According to DFT-LDA, the Vac(Ti)× defect (next to 4 C and 2 N) in Ti5CN4 (I4/mmm) (50 atoms/cell) has a N(E) within ~0.4 eV of EF of 0.357 states/eV per atom.
According to GGA-PBEsol, the In(Al) defect (site 2 of 2) in NbPt12Al3 (P4/mmm) (1-in-6 replacement) has a N(E) within ~0.4 eV of EF of 0.459 states/eV per atom.